With DFT (r2SCAN), we obtain for Sc2CdO4 (scandium cadmium oxide) (R3m, no. 160) an average volume per atom of 13 Å^3/atom.